Simulation summary

## monoclinic hafnium oxide (P21/c, no. 14), Sc–Si complex (ScHf–SiHf)
DFT-HSE06 results
E_b (positive = bound) for E_F = E_v + E_g/2: 0.26 eV
E_b (positive = bound) for neutral pair from neutral constituents: 0.77 eV